Computed values

TiZrSr2O6 (space group P4/mmm, No. 123), P4/mmm site ordering, fraction of unlike pairs = 33% / DFT (PBE) (remark: doubtful: it includes the strain energy of another functional's geometry) / energy relative to the Fm-3m ordering 19.75 meV/atom